Task: estimate the r2SCAN+rVV10 result for ZrTaRu2 (space group Fm-3m).
Answer: volume 16.3 Å³ per atom